Simulation summary

## tetragonal Sn<sub>3</sub>CGe<sub>2</sub> (I-4m2)
DFT-LDA results
bulk modulus B: 73 GPa